First-principles data

Formula; Symmetry; Case; Theory; Remark; Result
CH3CH2CH2CH* → CH3CH2CH2C* + H* on the Si-terminated tetragonal WSi2(112) surface; -; -; rev-vdW-DF2; this method missed its lab check; activation energy from the adsorbed reactant 0.71 eV
amorphous In-Ga-Zn-O (In:Ga:Zn = 2:2:1); -; "In atom (with a share of the trapped electrons; neighbours O at 2.11, 2.16 and 2.34 Å; nearest metal Ga at 2.65 Å; 2.75 Å from the defect) at interstitial H (charge -1; as a hydroxyl; nearest metals Ga at 2.3 Å, In at 2.5 Å, In at 2.7 Å, In at 2.9 Å and Zn at 3.2 Å)"; HSE06 ΔSCF on r²SCAN geometries; "not checked against measurements; a learned potential made the glass; metals trap two of the electrons, and in HSE06 such forms are almost never as stable as charge +1; without the cell's charged background, about 0.2 eV higher per unit of positive charge"; core-electron binding energy shift ΔCEBE of In 3d from the In mean in the defect-free film 0.03 eV
polar orthorhombic (Pca21) Hf0.5Zr0.5O2 with Ce on 6.25% of the cation sites; -; clamped to the polar phase's (111) plane at 0% biaxial strain, in its own lowest orientation, one quasi-random Hf15Zr15Ce2O64 cell; r²SCAN; not checked against measurements; relative energy (polar Pca2_1 film = 0) 0.0 meV per formula unit
H interstitial near the amorphous HfO2/amorphous In3GaZn2O8 interface; -; 0.6 Å from interface 1 on the amorphous HfO2 side, bonded to 1 O when charged +1 and to 2 Hf + 1 Zn when charged -1, E_F at the valence-band top of amorphous In3GaZn2O8, relative to molecular H2; HSE; "one site in one model; not checked against measurements"; "formation energy, charge state +1 -2.48 eV; formation energy, charge state 0 2.40 eV; formation energy, charge state -1 3.80 eV"
otherwise H-passivated 4H-SiC(000-1) surface with bilayer-high steps; -; "reaction CH3* → CH2* + H* (decomposition of an adsorbed fragment; the group's H moves to a surface Si atom that is two bonds from its site) at two neighbouring atoms of a step's edge (Si-CH3 and bare Si), cell cross-section 2.62 nm² parallel to the surface"; ωB97M-V//r²SCAN+rVV10 with a CCSD(T) cluster correction; r2SCAN+rVV10 missed its lab check on barriers; "forward reaction barrier, E_a,fwd 1.54 eV; ΔE‡_rev 1.11 eV"
atomic C adsorbed on N-terminated ε-TaN(10-11); -; -; rev-vdW-DF2; -; shortest C–Ta bond length between adsorbate and surface 2.08 Å
low-density amorphous InGaZnO4 (5.53 g/cm³); -; Zn atom (bonded to 4 O at 1.93 to 2.01 Å), melt-quench model no. 1, without defects; HSE06 on r²SCAN geometries; "such values missed their lab check; a learned potential made the glass"; zinc-67 quadrupolar coupling C_Q 27.7 MHz
fluorinated (111) facet of bixbyite-structured In2O3 carrying 3.4 bridging fluorine atoms per square nanometer, after taking up 1.1 HF per square nanometer; -; simulation cell with a 1.78 nm² cross-section parallel to the surface; r²SCAN+rVV10; "a rebuilt layer, which a real surface needn't reach; from a provisional projection"; "average ICOHP per intact back bond to F or O prior to modification, for surface In subsequently coordinated by 1 added F -3.40 eV; ICOHP averaged over the intact back bonds from surface In carrying 1 added F to its F and O neighbors, after modification -3.48 eV"
O vacancy with added F near the amorphous SiO2/amorphous InGaZnO4 interface (model 2); -; distance from interface 2 into the amorphous SiO2: 1.8 Å; HISS; "one site in one model; not checked against measurements"; "binding energy of F relative to a free F atom (positive if bound), charge state +1 before and after binding 6.98 eV; E_b(F) at E_F = E_V of a-InGaZnO4 (vs. free F atom, E_b > 0 means bound) 3.03 eV; fluorine binding energy (positive when bound, relative to the free atom) for a midgap Fermi level in amorphous InGaZnO4 4.81 eV; binding energy of F relative to a free F atom (positive if bound), Fermi level at the CBM of amorphous InGaZnO4 6.32 eV"
cubic Y2O3; Ia-3; Nb on the Y site (Nb_{Y}), lattice site of multiplicity 8 and Wyckoff letter a, bonded to 6 O, bond lengths averaging 2.28 Å; HSE; -; "minimum Nb–O interatomic distance in charge state +2 2.01 Å; off-center displacement of Nb (charge state +2) 0.01 Å; minimum Nb–O interatomic distance in charge state +1 2.10 Å; off-center displacement of Nb (charge state +1) 0.00 Å; minimum Nb–O interatomic distance in charge state 0 2.18 Å; off-center displacement of Nb (charge state 0) 0.00 Å"
amorphous indium gallium oxide with an atomic In:Ga ratio of 2:1; -; "O atom (bonded to 2 In and 2 Ga; 2.93 Å from the defect) at an O vacancy (charge +2; the missing O was bonded to 2 In and 2 Ga; nearest metals Ga at 2.2 Å, In at 2.6 Å, In at 2.7 Å, Ga at 2.7 Å and Ga at 3.4 Å)"; r²SCAN; "not checked against measurements; a learned potential made the glass; without the cell's charged background, about 0.2 eV higher per unit of positive charge; with the core hole its sign may differ"; "initial-state O 1s binding energy relative to the average for oxygen in the defect-free film 0.72 eV; O 1s binding energy shift without final-state effects, relative to the same atom in the absence of the defect 0.39 eV"
amorphous indium zinc oxide with an atomic In:Zn ratio of 1:5; -; Zn atom (bonded to 4 O at 1.93 to 2.05 Å), melt-quench model no. 1, without defects; r²SCAN with semicore states; "such values missed their lab check; a learned potential made the glass"; zinc-67 quadrupolar coupling C_Q 19.6 MHz